Simulation summary

M'-yttrium tantalate was studied in LDA, where its mean bond length at the Y site for 8-fold coordination equals 2.327 angstrom.